We ran DFT (PBEsol) on ordered BaO4I0.5Br1.5 (C2) (remark: doubtful: the cell and its end members may not have kept one structure) and found that its ΔH_mix relative to BaO4Br2 (Ccce) and BaO4I2 (Ccce) is 1.461 meV atom⁻¹.